Crystal, System, Method, Remark, "E_onset (O K-edge, σ = 0.25 Mb) [eV]", Spectral centroid Ec of the oxygen K-edge absorption in the range 528 to 548 eV [eV], Energy position of peak 1 of 2 in the O K-edge X-ray absorption near-edge structure [eV], O K-edge NEXAFS peak energy (2nd peak out of 2) [eV]
amorphous InGaZnO4, "O atom (neighbours Ga at 1.87 Å (which has 4 O), Zn at 1.90 Å (4 O), In at 2.10 Å (5 O)), defect-free, quenched sample 2, 1 eV broadening, energy scale calibrated to ZnO's measured peak", LAK with a full core hole on r2SCAN geometries, such values missed their lab check; a learned potential made the glass, 531.83, 538.58, 534.7, 538.0